GGA-PBE run on AlGa₂In₂Sb₅ (R3m) finished: theoretical energy gap between occupied and unoccupied states = 0.000 eV
HSE06@PBE run on NaSbO₂ (C2/c) finished: theoretical band gap Eg = 2.27 eV
GGA-PBEsol run on CdHgSTe (P3m1), Cl substituting for S (next to 1 Cd and 3 Hg), 1 in 8 finished: unit-cell parameter a = 4.420 Å, cell parameter along the c axis = 14.26 Å, average nearest-neighbor distance at the 4-coordinate dopant site = 2.902 Å, change in average atomic volume = 1.939 %
GGA-PBEsol run on (100)-oriented Ni₂La₃B₂N₃ surface (I4/mmm), 7.4 Å thick finished: workfunction = 2.69 eV
HSEsol run on GeSiO4 (P-421m), (100) surface, 4.3 Å film finished: EA = 5.04 eV
optB88-vdW run on CrB-type ScSi (remark: doubtful: it includes the strain energy of another functional's geometry) finished: formation energy per atom = -0.81 eV per atom
GGA-PBE run on HfZrPb₂O₆ (R3m) finished: formation energy per atom = -2.55 eV per atom
GGA-PBE run on MgO, chlorine-on-oxygen substitution, 1 of 27 replaced finished: unit-cell parameter a = 4.310 Å, average nearest-neighbor distance at the 6-coordinate dopant site = 2.371 Å, change in average atomic volume = 4.560 %
r²SCAN run on (110)-oriented CuAl surface (P4/mmm), 7.9 Å thick (remark: doubtful: it includes the strain energy of another functional's geometry) finished: E_surf = 1.37 J m-2
PET-OMat-S (machine-learned potential) run on Si6C5Ge (P1), neutral Si vacancy (site 4 of 6), 36-atom cell, from the pure elements finished: ΔEf = 4.26 eV
GGA-PBE run on SnSiC₂ (I4̄2d) finished: formation energy per atom = 0.28 eV per atom
GGA-PBEsol run on (112̄0)-oriented V₂STe₂ surface (P6̄m2), 5.6 Å thick finished: average distance from each atom to its closest neighbor = 2.376 Å, distance between the top and bottom atomic planes of the slab = 4.267 Å, shortest nearest-neighbor distance = 2.126 Å
r²SCAN run on RuO₂ (P4₂/mnm), nitrogen-on-oxygen substitution, 1 of 16 replaced finished: unit-cell parameter a = 4.521 Å, cell parameter along the c axis = 3.072 Å, average nearest-neighbor distance at the 3-coordinate dopant site = 1.891 Å, change in average atomic volume = 0.345 %
GGA-PBE run on (100)-oriented SnCu₃ surface (Pmmn), 6.5 Å thick finished: average distance from each atom to its closest neighbor = 2.650 Å, distance between the top and bottom atomic planes of the slab = 4.830 Å, shortest nearest-neighbor distance = 2.562 Å
PET-OMat-S (machine-learned potential) run on Ni₃CoSi₈ (Cmmm), neutral silicon vacancy (next to 2 Co, 2 Ni and 6 Si), 24-atom supercell, elemental reference states finished: ΔEf = 1.61 eV
r²SCAN+D3(BJ) run on InSbSeTe2 (R3m), sheet, 1 layer finished: average electron effective mass = 0.30 mₑ
LDA run on W3Ge2Si4 (C2/m) finished: shortest nearest-neighbor distance = 2.575 Å
r²SCAN+rVV10 run on Mo₂W₂Te₅SSe₂ (Cm), antimony-on-tellurium substitution (site 4 of 5), 1 of 10 replaced (remark: doubtful: the moment doesn't fit the electron count, so bands are partly filled on this k-mesh) finished: cell spin magnetic moment = 0.864 μB, largest local spin magnetic moment μ_spin = 0.113 μB
PET-OMAD-S (machine-learned potential) run on MoNbB₄ (P6/mmm), hafnium-on-niobium substitution, 1 of 4 replaced finished: energy of substitution = -0.88 eV
GGA-PBE run on TaPb₂YO₆ (Amm2) finished: formation energy per atom = -2.32 eV per atom
PET-OMAD-S (machine-learned potential) run on Ag₂ScLi₂ (C2/m) finished: lowest zone-centre optic mode frequency (negative when imaginary) = 103.8 cm-1
GGA-PBEsol run on TiGe₂O₆ (C2) (remark: doubtful) finished: hole conductivity effective mass (directional harmonic mean) = 3.948 mₑ
GGA-PBE run on Al₃In₂ScN₆ (Cm) finished: formation energy per atom = -0.84 eV per atom
PBEsol+D3(BJ) run on AlGa₂B₂P₅ (Cm), tin-on-phosphorus substitution (next to 4 Ga), 1 of 15 replaced finished: theoretical energy gap between occupied and unoccupied states = 0.000 eV